First-principles data

At the HSE level, a Si-for-Ga substitution complexed with a Ga vacancy in InGaZnO4 (P2/m) (S = 1/2 center in charge state -1, symmetry close to C1, host with ordered rows of Ga and Zn) (remark: this charge is never the stable one) shows an integrated spin density summed over all Ga sites of -0.01 electrons, an integrated spin density summed over all In sites of 0.00 electrons, an integrated spin density summed over all O sites of 0.99 electrons, an integrated spin density summed over all Si sites of 0.00 electrons and an integrated spin density summed over all Zn sites of 0.02 electrons.

According to DD-PBE0 on HSE06 geometries, a Ga vacancy in GaP (charge q = -1, electron spin 1, symmetry ≈ C_3v) has an integrated spin density summed over all Ga sites of 0.20 electrons and an integrated spin density summed over all P sites of 1.80 electrons.

At the DD-PBE0 on HSE06 geometries level, a N-for-O substitution complexed with an O vacancy in monoclinic Ga2O3 (+2 charge state, spin-1/2, at O sites with 4 and 3 Ga neighbors at average distances of 2.01 and 1.87 Å respectively, near-C1 symmetry) shows an integrated spin density summed over all Ga sites of -0.01 electrons, an integrated spin density summed over all N sites of 0.88 electrons and an integrated spin density summed over all O sites of 0.13 electrons.

According to DD-PBE0 on HSE06 geometries, an interstitial O atom in GaN (net charge -1, electron spin 1/2, roughly Cs local symmetry) (remark: this charge is never the stable one) has an integrated spin density summed over all Ga sites of 0.00 electrons, an integrated spin density summed over all N sites of 0.73 electrons and an integrated spin density summed over all O sites of 0.27 electrons.